r²SCAN predicts that the (11-20) facet of CuRh₃ in R-3m (thickness t = 5.3 Å) has a mean NN distance of 2.531 Å, a z_max − z_min of the slab's atomic positions of 3.804 Å and a shortest interatomic distance of 2.505 Å.
r²SCAN predicts that the (10-10) surface of Mg6MnGa2 in P-62m (20.8 Å film) (remark: not the ground state) has a γ_surf of 0.76 J/m^2.
PBEsol gives GdP in Fm-3m a density of states N(E) averaged over approximately E_F ± 0.2 eV of 0.112 states/eV per atom, a spin polarization P close to the Fermi level of 37.63 % and a maximum local spin moment of 6.799 Bohr magnetons.
GW (G₀W₀@r²SCAN) predicts that Ir_Al in pseudobrookite-type TiAl₂O₅ (1 out of 12) has a calculated maximum gap around the Fermi energy of 3.498 eV and a calculated highest occupied to lowest unoccupied eigenvalue gap of 3.498 eV.
HSE06 predicts that the (110) surface of TiV4Pt5 in P4/mmm (3.8 Å film) has a calculated bandgap energy of 0.00 eV.
BEEF-vdW gives V_N[0] (next to 2 Al and 2 In) in Al₂GaIn₂N₅ in I-4m2 (relative to the pure elements, supercell of 50 atoms) (remark: doubtful: it includes the strain energy of another functional's geometry) a formation enthalpy of 2.78 eV.
r²SCAN+rVV10 gives the (010) surface of TaW4Mo in P21/m (8.9 Å film) a calculated bandgap energy of 0.00 eV.
PBEsol predicts that V_Ru[0] (12-fold site) in Ru₂Si in C2/m (calculated in a cell of 36 atoms) has a density of states N(E) averaged over approximately E_F ± 0.4 eV of 0.664 states/eV per atom.